Simulation summary

Ge vacancy with added 3 H near the interface of pseudomorphic Si0.5Ge0.5 on Si(001), 3.5 Å from interface 1 on the Si0.5Ge0.5 side | HSE06 (remark: one site in one model; not checked against measurements) | binding energy (positive if bound) relative to 3 separate atoms of interstitial H 8.1 Å into the Si0.5Ge0.5 (Fermi level at mid-gap of Si0.5Ge0.5): 5.85 eV | binding energy (positive if bound) relative to 3 separate atoms of interstitial H 8.1 Å into the Si0.5Ge0.5 (Fermi level at the CBM of Si0.5Ge0.5): 4.43 eV